First-principles data

Task: estimate the r²SCAN result for the LiMgGa (2 1 0) surface (Pnma).
Answer: surface energy 0.65 J/m2